Computed values

Q: What does PBEsol ΔSCF on r2SCAN geometries give for an O vacancy in HfZrO4 (HZO) in Pc, monoclinic (polar orthorhombic phase, Hf and Zr in alternate (001) planes, charge 0, on the O site with 2 Hf at 2.12 to 2.24 Å and 2 Zr at 2.15 to 2.26 Å, atom: Zr with 6 O at 2.05 to 2.24 Å, 2.1 Å from the defect) (remark: such values missed their lab check, which had only other elements)?
A: The Zr 3d core-electron binding energy shift (ΔCEBE) relative to the pristine lattice is -0.96 eV.

Task: estimate the r2SCAN ΔSCF on HSE06 geometries result for a Zr atom (bonded to 7 O at 2.04 to 2.31 Å; 2.9 Å from the defect's centre; 3.1 Å into the amorphous ZrO2 from the interface) at an O vacancy (charge +1; spin moment 1 μB; 1.7 Å into the amorphous ZrO2 from the interface) in a stack of amorphous ZrO2 film on amorphous Al2O3 (remark: atoms' shifts narrowly missed their lab check; one small model of the interface; the mean of any spin-split line; includes a wider rearrangement of the stack; the carrier is trapped on other atoms nearby; includes a move of the unpaired electrons, which photoemission may not show).
Answer: Zr 3d binding energy shift relative to the average inside the defect-free amorphous ZrO2 -0.42 eV

Task: estimate the HSE06 ΔSCF result for a Zr atom (bonded to 7 O at 1.97 to 2.67 Å; 2.6 Å from the defect's centre; 1.2 Å into the orthorhombic Hf0.5Zr0.5O2 from the interface) at interstitial H (charge +1; 0.4 Å into the orthorhombic Hf0.5Zr0.5O2 from the interface) in a stack of o-Hf0.5Zr0.5O2(100) on a-SiO2 (remark: atoms' shifts narrowly missed their lab check; one small model of the interface; the alloy is an ordered stand-in).
Answer: core-level Zr 3d binding-energy shift (relative to the mean line inside the orthorhombic Hf0.5Zr0.5O2 without the defect) 0.64 eV

Q: What does r2SCAN ΔSCF give for a N interstitial defect in baddeleyite (zirconium oxide) (charge -1, on the O site with 3 Zr at 2.05 to 2.16 Å, atom: Zr with 1 N at 2.11 Å and 7 O at 2.12 to 2.32 Å, 2.1 Å from the defect) (remark: such values missed their lab check, which had only other elements)?
A: The Zr 3d core-electron binding energy shift (ΔCEBE) relative to the pristine lattice is -0.55 eV, the initial-state Zr 3d binding-energy shift with respect to the pristine crystal is -0.39 eV and the core-hole screening component of the zirconium 3d XPS chemical shift vs. the defect-free crystal is -0.16 eV.